Computed values

According to r²SCAN, GaAlBAs3 (space group P3m1) (at 10 GPa) (remark: doubtful: two programs disagree under PBEsol) has a mean lattice thermal conductivity at 300 K of 38.05 W/(m K), a lattice thermal conductivity across the c axis at 300 K of 43.43 W/(m K), a lattice thermal conductivity along the c axis at 300 K of 27.30 W/(m K) and a mean lattice thermal conductivity at 300 K with a single isotope of each element of 38.73 W/(m K).